| compound | symmetry | case | method | frequency below which heat is carried (50%) [cm-1] | frequency below which heat is carried (90%) [cm-1] |
|---|---|---|---|---|---|
| Mg2NiCr3S8 | R-3m | at 300 K | r²SCAN | 60 | 173 |